Simulation summary

Experiment gives HfO2 (monoclinic, P21/c) a band gap of 5.7 eV.
Q: What does HSE06 give for anatase HfO2 (space group I41/amd)?
A: The calculated Eg is 6.00 eV.